Calculated properties

1. Au (Fm-3m), Nb migration by the vacancy mechanism, path: the lowest for long-range travel, on Au's site, paired with a vacancy of Au: r2SCAN (remark: the same calculation in PBEsol missed its lab check) migration volume ΔV_m = ∂E_m/∂P 3.7 Å³, rate of change of the diffusion barrier with equibiaxial tensile strain in the (111) plane, lowest value over orientations -24 meV/%, rate of change of the diffusion barrier with equibiaxial tensile strain in the (111) plane, highest value over orientations -14 meV/%, smallest signed change in migration barrier per unit tensile strain over all orientations, uniaxial stress along [100] -68 meV/%, highest change in migration barrier per unit tensile strain over all orientations, uniaxial stress along [100] 30 meV/%
2. GaAlAs2 (P-4m2) doped with silicon to 6.8×10²⁰ cm⁻³ (3.12% of the arsenic sites), ordered alloy, periodic dopants in charge state q = 0, undoped lattice parameters from r2SCAN, w/o SOC: TASK on r²SCAN geometries (remark: not checked against measurements) dopant scattering strength for holes 0.21 eV from the band edge at scattering vector 0.55 Å⁻¹, as rms matrix element times cell volume 11 eV Å³
3. reaction AlCpCl* → Al(Cp)* + Cl* on Al/Cu-terminated η2-CuAl(001) (axes b < c < a): rev-vdW-DF2 (remark: this method missed its lab check) E_TS − E_IS, with the adsorbed reactant as initial state 0.25 eV
4. pristine Ru(0001) slab, band of the C-C stretch of CH bonded to two C and Ru (mixed with the skeletal bend at Ru bonded to two C and 9 Ru; the 4th highest in wavenumber of 5 such; one mode per cell) at the reacting site after the step RuCp2 → Ru(C5H5)* + C5H5*, cell area 1.0 nm²: rev-vdW-DF2 (remark: such values missed their lab check in r2SCAN+rVV10; the product may have lower forms) harmonic vibrational frequency 975 cm⁻¹
5. aqueous cleavage of the Si-O bond of Si(OH)3-OAl(OH)3⁻ (a cluster model of a silicate of Al) by HF with H3O⁺, with 3 extra water molecules treated explicitly, 1 mol L⁻¹ preassembled etchant, via an associative pathway: r²SCAN-D4/SMD//B3LYP-D4 (remark: this method missed its lab check; includes the metal's uptake of water; the metal may hold too few waters; forms with a further bridge, which can be much lower, were left out) ΔG_IM4 relative to the sum of the isolated reactants (adduct, T = 25 °C) -23.0 kJ/mol, Gibbs free energy change from the separated reactants to the product complex at 25 °C -40.3 kJ/mol
6. gas-phase dissociative ionization e⁻ + PtF(acac) → Pt(acac) + F⁺ + 2 e⁻, acac: acetylacetonato: B2GP-PLYP-D3(BJ)//ωB97X-D3(BJ) (remark: not checked against measurements) E_th (thermochemical, 0 K) 21.77 eV
7. germanium–oxygen bond rupture by the combined action of HF and H3O⁺ in water for the GeF3–OSi(OH)3 cluster representing germanium silicate, with 3 extra water molecules treated explicitly, 1 mol L⁻¹ preassembled etchant, via an associative pathway: r²SCAN-D4/SMD//B3LYP-D4 (remark: this method missed its lab check) ΔG_IM4 relative to the sum of the isolated reactants (adduct, T = 25 °C) -21.5 kJ/mol, Gibbs energy change from the separated reactants to the fifth transition state (Ge–O bond rupture) at 25 °C 3.6 kJ/mol, Gibbs free energy change from the separated reactants to the product complex at 25 °C -11.1 kJ/mol
8. OH- and H-passivated Si(100)-2×1 (one of each per dimer, OH lining one side of the row and H the other), Al atom (in C6H19AlN3; bonded to 3 N, and to O of the surface) of reacted Al(NMe2)3 (turned into C6H19AlN3 (with H from the slab, on O)), 0.85 nm⁻² coverage: r²SCAN+rVV10 (remark: the surface is metastable, as it has a lower form; other products may be lower) smallest bonded Al–N distance 1.80 Å, length of the longest aluminum–nitrogen bond 2.01 Å, Al–O bond length to the surface 1.72 Å, vertical position with respect to the top non-H surface atom prior to adsorption 1.5 Å
9. C (Fd-3m), Mg on C's site next to interstitial H, net spin 1 μB at charge 0 and 0 μB at charge -1: r2SCAN (remark: such values missed their lab check) PL band width W(0 K) for electron capture by the 0 state 0.23 eV, emission bandwidth at 0 K for hole capture by a center of charge -1 0.17 eV
10. cubic MgZn7Se8 (F-43m), substitutional N impurity at the Se site, ordered alloy, 16e site, 3 Zn + 1 Mg neighbours at a mean 2.47 Å, most favourable growth conditions, Δμ_N = -1.03 eV and Δμ_Se = -1.7 eV relative to the elements: r²SCAN with HSE06 band edges (remark: the defect may not keep this charge in a larger cell; not checked against measurements) defect formation energy of the +2 charge state for E_F at the valence band edge 3.47 eV
11. (101) surface of α-cristobalite SiO2 with a single-silanol density of 4.9 nm⁻², etch step (*O)SiF2(CH3) + HCl(g) → *OH + SiClF2(CH3)(g) (HCl breaking the last Si-O back bond), 1.63 nm² surface cell: rev-vdW-DF2//r²SCAN+rVV10 (remark: r2SCAN+rVV10 missed its lab check on barriers) activation energy E_a with respect to the adsorbed reactant state 1.16 eV, transition-state energy relative to the separated reactants 0.84 eV, E_a,rev (from adsorbed products) 0.74 eV, largest forward energy span between any two states of the reaction profile, including desorption 1.16 eV
12. rhombohedral perovskite lanthanum aluminate, substitutional N impurity at the O site, N↑ − N↓ equivalent to 1 μB at q = 0 and 0 μB at q = -1: r2SCAN (remark: such barriers missed their lab check, and real ones can be far lower) classical barrier for electron capture at charge state 0 (configuration-coordinate diagram) 1.10 eV, Marcus-theory energy barrier to electron capture, initial charge 0 1.26 eV, Marcus barrier height for hole trapping at the defect with charge -1 0.03 eV
13. bare ZrN(100), ordered monolayer of the phosphonic acid C12H27O3P (R-PO(OH)2 → RPO3H* + ½ H2, R = dodecyl): r²SCAN+rVV10 on rev-vdW-DF2 geometries (remark: this kind of calculation missed its lab check) packing density with the lowest energy per molecule among 3.18, 3.82 and 4.77 3.82 molecules/nm²
14. aqueous equilibrium [Hf(OH)4(H2O)2] + H3P2O7⁻ + H⁺ ⇌ [Hf(H2P2O7)(OH)2(H2O)4], ligand, in any protonation state: pyrophosphate: PBE0-D3(BJ)/SMD//B3LYP-D4 with 12 explicit outer waters (remark: not checked against measurements, and ωB97M-V/SMD's mean absolute error on binding constants is 2.5 log units; a species often fell apart among outer waters) logarithmic equilibrium constant log K at 25 °C 10.3
15. the first transition state in the aqueous cleavage of the Ge-Si bond of GeH2(SiH3)-SiH3 (a cluster model of SiGe) by OH⁻, 1 further explicit water, etchant at 1 mol/L, direct path with no adduct; at this point: Ge-O forms and Ge-Si breaks: B3LYP-D4/C-PCM r(Ge–Si_leaving) 2.905 Å, absolute value of the imaginary frequency 81 cm⁻¹, Ge···O distance for the bond being formed 1.968 Å, ∠(forming bond, bond to LG) 174 degrees
16. wet-etch step in which HF in water breaks the Al-O bond of the Al2O3 cluster model Al(OH)F(H2O)-OAl(OH)2(H2O), 3 added explicit waters, c(etchant) = 1 mol/L, via initial addition of the new group to the metal: LC-ωPBE-D3(BJ)/SMD//B3LYP-D4 (remark: this method missed its lab check; the metal has fewer neighbors than in many solids, so may react far more easily than its film; the metal may hold too few waters; ωB97M-V's barriers on metals are below measured ones; forms with a further bridge, which can be much lower, were left out) Δ‡G at 25 °C (greatest increase from the reactants or any preceding local minimum) 51.2 kJ/mol, log10 of the reaction rate per bond in 1/s from the Eyring equation at 25 °C with 1 M etchant 3.8
17. ferroelectric orthorhombic zirconia, substitutional Nb impurity at the Zr site, using elemental reference phases for the atomic chemical potentials: HSE06 (remark: an unsure finite-size correction; a hybrid suits this metal reservoir poorly; not checked against measurements) defect formation energy of the -5 charge state for E_F at the valence band edge 28.67 eV
18. Fe/1T-PtSe2 monolayer (single adatom): PBEsol (remark: the same calculation in r2SCAN+rVV10 missed its lab check on barriers) minimum activation energy for surface diffusion by hopping 0.638 eV
19. amorphous Na2Si2O5, one H2O molecule, at one cell's lowest site, centred 2.34 Å from the nearest atom of the undisturbed glass, closest contact H to O 1.58 Å: PBE0-D3(BJ) on r²SCAN+rVV10 geometries (remark: not checked against measurements; a learned potential made the glass; for the intact gas, which may also react with the glass) incorporation energy E_inc (free-gas reference, negative means bound) -1.26 eV
20. gallium zinc oxide (amorphous, 1 Ga per 1 Zn), O atom (neighbours Ga at 1.87 Å (which has 4 O), Ga at 1.90 Å (5 O), Zn at 1.96 Å (4 O)), pristine structure from quench run 2, 1 eV line broadening, absolute energy scale set by the measured peak of ZnO: r²SCAN with half a core hole (remark: such values missed their lab check; a learned potential made the glass) E_onset (O K-edge, σ = 0.25 Mb) 532.22 eV, E_centroid (O K-edge XAS, 528–548 eV) 539.60 eV, O K-edge XAS peak position (1st of 3 peaks) 534.7 eV, O K-edge photoabsorption peak location (no. 2 of 3) 541.9 eV, O K-edge XAS peak energy E_peak (3rd of 3) 543.9 eV
21. protolytic elimination of HCl from BCl(OCH3)2 + CH3OH to form B(OCH3)3 in the gas phase: PBE0-D3(BJ)//ωB97X-D3(BJ) (remark: the same calculation in ωB97M-V missed its lab check on activation energies) enthalpy of the singlet transition state relative to the separated reactants at 298 K 21.1 kJ/mol
22. amorphous multicomponent oxide with In, Ga and Zn cations in a mole ratio of 1:3:2, O atom (neighbours Ga at 1.91 Å (which has 4 O), Ga at 2.02 Å (5 O), Zn at 2.24 Å (4 O), In at 2.26 Å (6 O); 2.18 Å from the defect) at an O vacancy holding one H (charge +1; as H on metal; the missing O was bonded to 2 Ga and 2 Zn; nearest metals Zn at 1.7 Å, Ga at 1.9 Å, Ga at 2.3 Å, Zn at 2.4 Å and Ga at 3.4 Å): HSE06 ΔSCF on r²SCAN geometries (remark: not checked against measurements; a learned potential made the glass; without the cell's charged background, about 0.2 eV higher per unit of positive charge) O 1s BE shift vs. mean O BE of the defect-free film -0.22 eV
23. Sb2Te3, recoiling Sb atom, tetradymite structure, bonded to 6 Te, 140-atom cell at 0 K, at r2SCAN+rVV10's lattice, kicked about 3° off the line of one of its bonds, towards that neighbour, 3° from pointing at a bonded neighbour, 54° from the c axis, on a line that passes 0.1 Å from the Te atom 3.0 Å ahead, one trajectory after a recoil of 14.3 eV: r²SCAN molecular dynamics kinetic energy of the primary knock-on atom at 7.56 fs 13.92 eV, kinetic energy of the primary knock-on atom at 9.96 fs 13.55 eV, kinetic energy of the primary knock-on atom at 17.44 fs 10.83 eV, kinetic energy of the primary knock-on atom at 23.12 fs 6.84 eV, kinetic energy of the primary knock-on atom at 34.91 fs 0.52 eV, kinetic energy of the primary knock-on atom at 51.77 fs 0.15 eV
24. perovskite KTaO3, (111) film at +2% biaxial strain, space group Cm, pseudocubic axes a ≤ b ≤ c: PBEsol on r²SCAN+rVV10 geometries (remark: not checked against measurements) site-averaged aa component of the K Born effective charge tensor 1.15 e, average K Born charge Z* parallel to b 1.15 e, site-averaged BEC of K along c 1.15 e, site-averaged aa component of the Ta Born effective charge tensor 8.52 e, average Ta Born charge Z* parallel to b 8.52 e, site-averaged BEC of Ta along c 8.39 e
25. (110)-oriented MgF2 surface, ligand transfer F* + SiBr4 → Br* + SiFBr3, which hands Br to a top Mg atom (originally bonded to 5 F), 1.58 nm² surface cell: RPBE//r²SCAN+rVV10 (remark: not checked against measurements) energy of the most strongly bound state found relative to the separated reactants 0.16 eV
26. amorphous In-Ga-Zn oxide (In:Ga:Zn = 2:3:1), Zn atom (bonded to 4 O; 1.46 Å from the defect) at an O vacancy with one H 3.9 Å away (charge -1; as H on metal; the missing O was bonded to 1 In, 2 Ga and 1 Zn; the metals nearest to the vacant site are Zn at 1.5 Å, Ga at 1.8 Å, Ga at 2.1 Å, Zn at 2.6 Å and In at 3.6 Å): HSE06 on r²SCAN geometries (remark: such values missed their lab check; a learned potential made the glass; metals trap two of the electrons, and in HSE06 such forms are almost never as stable as charge +1) ⁶⁷Zn quadrupole coupling constant (C_Q) 6.9 MHz
27. the gas-phase dissociative electron attachment e⁻ + Co(CO)2(NO)(SMe2) → Co(CO)(NO)(SMe2)⁻ + CO: ωB97M-V//ωB97X-D3(BJ) (remark: not checked against measurements; spin-contaminated) E_th (thermochemical, 0 K) 0.56 eV
28. gas-phase oxidative addition RhCp(CO) + HF → RhHCpF(CO): PBE0-D3(BJ)//ωB97X-D3(BJ) (remark: the same calculation in ωB97M-V missed its lab check on transition metals' reaction enthalpies) enthalpy change of the reaction at 298 K -61.9 kJ/mol
29. cubic OsAl (Pm-3m), vacancy-assisted Mo migration, begun from Mo on an Os site and an Os vacancy, lowest pair configuration with Mo relocated to an Al site: r2SCAN (remark: not checked against measurements; an upper bound; activation energies built on it missed their lab check) migration barrier in all three dimensions 3.27 eV, energy of the highest solute–vacancy exchange transition state above the lowest-energy solute–vacancy pair 2.13 eV
30. amorphous In-Ga-Zn oxide (In:Ga:Zn = 1:1:4), O atom (bonded to 1 In and 3 Zn; to 1 In and 2 Zn without the defect; 2.58 Å from the defect) at interstitial H (charge -1; as H on metal; nearest metals Zn at 1.6 Å, Zn at 1.7 Å, In at 2.9 Å, In at 2.9 Å and Zn at 3.0 Å): LAK on r²SCAN geometries (remark: such values missed their lab check; a learned potential made the glass; usually not the lowest form at this charge) ¹⁷O quadrupole coupling constant (C_Q) 2.37 MHz
31. indium gallium oxide (amorphous, 1 In per 2 Ga), O atom (neighbours Ga at 1.80 Å (which has 4 O), Ga at 1.92 Å (4 O), In at 2.22 Å (6 O); 3.12 Å from the defect) at an O vacancy (charge 0; the missing O was bonded to 3 Ga; nearest metals Ga at 1.5 Å, Ga at 1.6 Å, Ga at 2.6 Å, In at 3.1 Å and Ga at 3.4 Å): r2SCAN (remark: such values missed their lab check; a learned potential made the glass) ¹⁷O quadrupole coupling constant (C_Q) -4.46 MHz, asymmetry η_Q of the quadrupole coupling tensor 0.77
32. amorphous In-Ga-Zn oxide (In:Ga:Zn = 1:3:6), Zn atom (bonded to 4 O at 1.86 to 2.25 Å), defect-free, quenched sample 8: r2SCAN (remark: such values missed their lab check; a learned potential made the glass; the sign means little, as η is near 1) ⁶⁷Zn quadrupole coupling constant (C_Q) 34.3 MHz, asymmetry η_Q of the quadrupole coupling tensor 0.97